Al,Si-codoped polar orthorhombic (Pca2_1) ZrO2 with Al on 12.5% and Si on 6.25% of the cation sites and compensating vacancies on 3.12% of the O sites, fully relaxed, single Zr26Al4Si2O62 SQS | HSE06 on r²SCAN+rVV10 geometries (remark: not checked against measurements; the polar phase is strongly distorted) | calculated electronic band gap (counting any defect levels): 4.97 eV
w-Al0.67Sc0.33N with 6.25% O on the anion sublattice and 2.08% compensating vacancies on the cation sublattice, fully relaxed, single Al31Sc16N45O3 SQS | HSE06 on r²SCAN+rVV10 geometries (remark: this method missed its lab check) | calculated electronic band gap (counting any defect levels): 4.38 eV
Zr-doped orthorhombic Pbcn HfO2 with 50% of cation sites doped, fully relaxed, single Hf16Zr16O64 SQS | HSE06 on r²SCAN+rVV10 geometries | calculated electronic band gap (counting any defect levels): 6.30 eV
α-PbO2-type TiO2 with 2 Sc substituted for Ti and 1 O vacancy per 16 formula units, lowest-energy configuration found, zero stress, space group P1 | HSE06 on r²SCAN+rVV10 geometries (remark: not checked against measurements; the α-PbO2-type cell's phonons weren't tested) | calculated electronic band gap: 4.15 eV
rutile cell of 16 TiO2 formula units with 1 Ti replaced with Pb and 1 O atom removed, space group Cm, lowest-energy configuration sampled, fully relaxed at zero pressure | HSE06 on r²SCAN+rVV10 geometries (remark: not checked against measurements; the rutile cell is partly reconstructed; the rutile cell can't hold a distortion that may lower it) | calculated electronic band gap: 3.43 eV
wurtzite Al0.67Sc0.33N with substitutional Ca on 6.25% of cations, charge-compensated by N vacancies on 2.08% of the N sublattice, fully relaxed, single Al29Sc16Ca3N47 SQS | DFT-HSE06 (remark: this method missed its lab check) | calculated electronic band gap (counting any defect levels): 3.47 eV
barium-doped ZrO2 in the polar Pca2_1 phase, Ba on 3.12% of cation sites with compensating V_O on 1.56% of O sites, (111) epitaxial film, biaxial strain of +3%, alloy modelled by one Zr31BaO63 SQS, spatially uniform switching by oxygen transit through the metal planes, via Pbcm | HSE06 on r²SCAN+rVV10 geometries | calculated electronic band gap (at the transition state): 4.91 eV
layered hexagonal (held flat) Al0.67Sc0.33N with Mg on 8.33% of the cation sites and O on 8.33% of the anion sites, stress-free, one quasi-random Al28Sc16Mg4N44O4 cell | HSE06 on r²SCAN+rVV10 geometries (remark: this method missed its lab check) | calculated electronic band gap (counting any defect levels): 2.92 eV
Gd,Ga-codoped polar orthorhombic (Pca2_1) ZrO2 with Gd on 3.12% and Ga on 3.12% of the cation sites and compensating vacancies on 1.56% of the O sites, fully relaxed, single Zr30GdGaO63 SQS | DFT-HSE06 (remark: not checked against measurements; 4f levels left out) | calculated electronic band gap (counting any defect levels): 5.16 eV
perovskite SrTiO3/SrHfO3 (001) superlattice, alternating 1 and 1 cation planes, zero stress, space group Pc | HSE06 on r²SCAN+rVV10 geometries (remark: not checked against measurements; its symmetry isn't settled) | calculated electronic band gap: 4.02 eV
O-deficient, La-doped monoclinic HfO2 (P21/c), 6.25% of cation sites holding La and 1.56% of O sites empty for charge neutrality, +2% biaxial strain relative to the polar phase's (001) plane, lowest-energy orientation for this phase, one Hf30La2O63 SQS cell | HSE06 on r²SCAN+rVV10 geometries (remark: not checked against measurements) | calculated electronic band gap (counting any defect levels): 5.07 eV
erbium-doped AlN, hexagonal BN-like polymorph with planarity enforced, 50% cation-site doping, fully relaxed, single Al24Er24N48 SQS | r²SCAN+rVV10 (remark: the same calculation in HSE06 missed its lab check; 4f levels left out) | calculated electronic band gap (counting any defect levels): 1.54 eV